Within PBE, RuCu (P4/mmm) is found to have a calculated band gap of 0.00 eV.

Within r2SCAN, GaBP2 (P-4m2) is found to have a calculated band gap of 0.66 eV.